## titanium tin carbide MAX phase
r²SCAN results
elongation of the Wulff shape: 1.21
flatness of the Wulff polyhedron: 1
proportion of the equilibrium particle surface occupied by the dominant facet type: 46 %
area-weighted mean surface energy from the Wulff construction: 1.735 J/m^2
E_f of a 5 nm nanoparticle: -0.594 eV/atom
sphericity of the equilibrium crystal shape: 0.94